First-principles data

According to r²SCAN, Ca6Si2NF (space group Fm-3m, no. 225) has a shortest Ca–N distance of 2.31 Å, a shortest Ca–F distance of 2.45 Å and a shortest Ca–Si distance of 3.37 Å.
According to HSE06, LiTi3Cl8 (space group Cm, no. 8) has a calculated energy band gap of 0.78 eV.
According to r²SCAN, Sn8Bi (space group I4/mmm, no. 139) has a number of 5s electrons per tin atom in filled states of 1.7, a mean energy of the filled tin 5s states measured from the Fermi level of -6.54 eV, a number of 5p electrons per tin atom in filled states of 2.3, a mean energy of the filled tin 5p states measured from the Fermi level of -3.29 eV, a number of 6s electrons per bismuth atom in filled states of 1.9 and a mean energy of the filled bismuth 6s states measured from the Fermi level of -10.85 eV.
According to r²SCAN, Cs2NaAg3F12 (space group R-3) has a magnitude of the Na quadrupole coupling constant of 1.35 MHz, a highest zero-field quadrupole resonance frequency of the Na nuclei of 0.674 MHz, a silver electric field gradient (V_zz) of -20.0 ×10²¹ V/m² and a (V_xx − V_yy)/V_zz at the Ag site of 0.07.